wurtzite-structure GaN containing 4.17 at.% calcium and 4.17 at.% zirconium relative to total cations, zero stress, single Ga44Ca2Zr2N48 SQS, lowest-energy unconstrained switching path found, 48 f.u. reversed
functional: r2SCAN+rVV10
transition-state cell volume normalized per cation site: 23.91 Å³
ratio of lattice constants c/a at the transition state: 1.631
calculated electronic band gap (at the transition state): 1.97 eV

bare Co(0001) slab, pentakis(dimethylamido)tantalum adsorbed, 10 Pa gas pressure, 0.84 nm² cell
functional: transition-state theory on rev-vdW-DF2//r2SCAN+rVV10
remark: this method missed its lab check on desorption; crowded by its periodic images
lg θ_eq for molecular adsorption at 250 °C, with no reactions considered: -3.3

amorphous Si3N4 with surface densities of 4.3 NH2 and 4.3 NH per nm², reaction N-[C2H6ClSi]* + Hf(NMe2)4 → N-Hf(NMe2)3* + [C2H6ClSi]NMe2 (Hf(NMe2)4 = tetrakis(dimethylamido)hafnium) at a full inhibitor layer of dichlorodimethylsilane (bound by SiMe2Cl2 + H* → SiC2H6Cl* + HCl; 2.6 per nm²), less one molecule per cell,, 10 Pa gas pressure, 1.16 nm² cell
functional: transition-state theory on ωB97M-V//r2SCAN+rVV10
remark: not checked against measurements; a higher saddle may lie on the way; an unconfirmed saddle; its edge-sharing tetrahedra may be unusually reactive; one patch of a glass that a learned potential made; the slab has a lower form; with estimated vibrations
log₁₀ of the net reaction rate per surface site (s⁻¹) at 150 °C, side reactions ignored: -28.6
log₁₀ of the net reaction rate per surface site (s⁻¹) at 250 °C, side reactions ignored: -24.3
log₁₀ of the net reaction rate per surface site (s⁻¹) at 350 °C, side reactions ignored: -21.4

the Ni adatom on Ni/Si-terminated fluorite NiSi2(331), ideal cut, lowest-energy termination
functional: r²SCAN
remark: not checked against measurements; a lower path may exist; this ideal face wouldn't be stable in equilibrium
Vineyard pre-exponential factor of the jump rate across [-110]: 17 THz
absolute value of the imaginary vibrational frequency at the transition state, across [-110]: 3.1 THz